Simulation summary

crystal	symmetry	theory	cell volume per atom [Å3/atom]
BePd2	I4/mmm	PBEsol	12.1